| Formula | Space group | System | Functional | Remark | Result |
|---|---|---|---|---|---|
| MoRu2Ni | P4/mmm | +1.6% uniaxial strain along [100], other dimensions held | DFT-PBEsol | - | density of states within about 0.2 eV of the Fermi level 0.713 states/eV per atom; mean Fermi velocity 4.350 10⁵ m/s; energy relative to the unstrained cell 4.504 meV/atom; uniaxial stress, positive in tension 7.189 GPa |
| hexagonal zirconium chromium aluminum carbide Zr2Cr2AlC3 | P63/mmc | - | MACE-MPA-0 (machine-learned potential) | - | formation energy -0.39 eV per atom |
| Co5Al | P4/mmm | on the lattice of Pt5Al | BEEF-vdW | - | density of states within about 0.2 eV of the Fermi level 1.366 states/eV per atom; spin polarisation near the Fermi level -74.97 %; largest spin moment on one atom 1.903 μB |
| monoclinic Li2Al2SiS6 | Cc | - | r2SCAN+SOC | - | volume 20.6 Å³ per atom |
| orthorhombic intermetallic WCrCo | Imma | - | PET-OMat-S (machine-learned potential) | - | shear modulus (Hill average) 108.9 GPa; Young's modulus (Hill average) 286.2 GPa; Poisson's ratio (Hill average) 0.315; longitudinal speed of sound in a polycrystal 5.559 km/s; transverse speed of sound in a polycrystal 2.891 km/s; elastic Debye temperature 414.7 K |
| monoclinic lithium orthovanadate (Li3VO4) | C2/m | on the lattice of Li3NbO4 | DFT-PBEsol | - | bulk modulus 54 GPa |
| C3S8 | P-1 | - | DFT (LDA) | doubtful: it includes the strain energy of another functional's geometry | formation energy 0.17 eV per atom |
| triclinic Sc2GeSe4 | P1 | P1 order with 50% unlike pairs | DFT-HSE06 | - | volume 24.4 Å³ per atom |